Computed values

Formula & Space group & Theory & Remark & Heat of formation [eV per atom] & measured \\
\hline
Pt4Mo & I4/m & PBEsol & - & -0.3 & - \\
Ag2CuO & C2/m & MACE-MPA-0 (machine-learned potential) & - & -0.1 & - \\
Ba2Ga2O5 & Imma & vdW-DF2 & doubtful: it includes the strain energy of another functional's geometry & -2.4 & - \\
ordered SnS1.75Se0.25 & R3m & SCAN & doubtful: it includes the strain energy of another functional's geometry & -0.5 & - \\
BiCa2SbO6 & R-3 & SCAN+rVV10 & - & -2.3 & - \\
ordered PbGeP0.5As1.5 & C2 & r2SCAN & - & 0.1 & - \\
PtZnO3 & R3c & MACE-MPA-0 (machine-learned potential) & - & -0.9 & - \\
Ru4As6BiP & Cm & PBEsol & - & -0.3 & - \\
BaAsO3 & R3m & PBEsol & - & -1.9 & - \\
Cu3AuPd2 & P4/mmm & SCAN & doubtful: it includes the strain energy of another functional's geometry & -0.1 & - \\
CdSiAs2 & P-4m2 & vdW-DF2 & - & 0.0 & CdSiAs2 (I-42d): formation enthalpy = -74.5 kJ/mol \\
Zn6InMg3Ca2 & I4mm & PET-OMAD-S (machine-learned potential) & - & -0.1 & - \\